1. BaCuBS3 in C2/m: r2SCAN shifted to the HSE06 gap index of refraction at 589 nm for light polarized 13° from the c-axis 2.26, 589 nm refractive index along an indicatrix axis inclined at 11° to a 2.45, b-axis refractive index at 589 nm 3.29
2. MoAg$_2$I$_4$O$_{14}$ in No. 15: r2SCAN shifted to the HSE06 gap b-axis refractive index at 589 nm 2.19, index of refraction at 589 nm for light polarized 28° from the c-axis 2.26, 589 nm refractive index along an indicatrix axis inclined at 19° to a 2.30
3. SnZnCa$_2$F$_8$ in No. 10: r2SCAN shifted to the HSE06 gap 589 nm refractive index along an indicatrix axis inclined at 30° to a 1.65, index of refraction at 589 nm for light polarized 35° from the c-axis 1.67, b-axis refractive index at 589 nm 1.68
4. HfMnSb$_2$O$_8$ in No. 65: r2SCAN+U shifted to the HSE06 gap refractive index n$_a$ at 589 nm 2.11, b-axis refractive index at 589 nm 2.05, refractive index along the c axis at 589 nm 2.11